| Compound | Symmetry | Functional | Remark | Mean electron effective mass [electron masses] |
|---|---|---|---|---|
| Pb$_{2}$CdSnTe$_{4}$ | #160 | HISS | - | 0.14 |
| NaCuF3 | Pnma | r²SCAN | - | 2.86 |
| SrB$_{2}$C$_{2}$ | #140 | AM05 | doubtful: the gap is so narrow that the bands may be inverted | 0.78 |
| Ag$_{2}$SiS$_{3}$ | #36 | r²SCAN | - | 0.24 |